When interstitial Fe in beta-Si3N4 in P63/m (charge -2, spin 1, about Cs symmetry, nucleus: N with 4 Si at 1.80 to 1.89 Å, 2.78 Å from the atom with the most spin) is calculated with r2SCAN on HSE06 geometries (remark: the sign means little, as η is near 1), the quadrupole coupling eQVzz/h of ¹⁴N is -1.23 MHz.